First-principles data

formula & case & theory & remark & average low-frequency dielectric constant at constant strain & static relative permittivity perpendicular to the film plane, strain held fixed, 4-fold axis inclined about 55° to the normal & smallest principal component of the clamped static dielectric tensor & middle principal static relative permittivity at fixed strain & largest principal low-frequency dielectric constant, clamped (fixed strain) \\
\hline
HfO₂ in the tetragonal P42/nmc phase with 6.25% silicon substitution on the cation sublattice & in-plane cell vectors of the polar phase's (111) plane scaled by 0% biaxial strain, own orientation of lowest energy, one special quasi-random Hf₃₀Si₂O₆₄ cell & r2SCAN+rVV10 & this method missed its lab check; the tetragonal cell is distorted, and is tetragonal only on average; linear only in small fields; functionals disagree widely & 104.6 & 100.6 & 19.3 & 38.5 & 256.1 \\